tetragonal (P42/nmc) ZrO2 with Ca on 3.12% of the cation sites and compensating vacancies on 1.56% of the O sites, clamped to the polar phase's (111) plane at +1% biaxial strain, in its own lowest orientation, one quasi-random Zr31CaO63 cell | r2SCAN+rVV10 | mean Bader charge of Ca 1.58 e | mean Bader charge of Zr 2.69 e | mean Bader charge of O -1.35 e